Simulation summary

When a (11-20) film of SrPdSb (about 9 Å thick (on the ordered crystal's own axes), with P for the outermost Sb) is calculated with r²SCAN, the average DOS within approximately ±0.2 eV of the Fermi level is 0.758 states/eV per atom. When a (110) film of Pd2AgSb (about 9 Å thick (on the ordered crystal's own axes)) is calculated with HSE06 (remark: doubtful), the average DOS within approximately ±0.2 eV of the Fermi level is 0.383 states/eV per atom. We ran BEEF-vdW on Ru3Ir2Co intermetallic (space group No. 164) and found that its average DOS within approximately ±0.2 eV of the Fermi level is 1.110 states/eV per atom, its spin polarisation of the electronic states near the Fermi level is -11.38 % and its largest local magnetic moment (spin contribution) is 1.446 μB. When a (010)-oriented slab of SrAg2In5 intermetallic (ca. 12 Å thick, in the ordered crystal's own setting) is calculated with N12, the average DOS within approximately ±0.2 eV of the Fermi level is 0.410 states/eV per atom. When a (1 0 1)-oriented surface of barium nickel germanide BaNiGe (space group No. 129) (11.3-Å-thick slab) is calculated with BEEF-vdW, the average DOS within approximately ±0.2 eV of the Fermi level is 0.806 states/eV per atom. We ran HISS on a (1 0 0)-oriented surface of yttrium aluminum silicide Y2Al3Si2 (space group No. 12) (19.8-Å-thick slab) and found that its average DOS within approximately ±0.2 eV of the Fermi level is 0.337 states/eV per atom. We ran BLYP on a (1 0 0)-oriented surface of Hf2Ga2Al intermetallic (space group No. 43) (9.3-Å-thick slab) and found that its average DOS within approximately ±0.2 eV of the Fermi level is 0.666 states/eV per atom. When a (1 1 0)-oriented surface of Mg4Pd5Au intermetallic (space group No. 123) (6.8-Å-thick slab) is calculated with HSE03, the average DOS within approximately ±0.2 eV of the Fermi level is 0.276 states/eV per atom.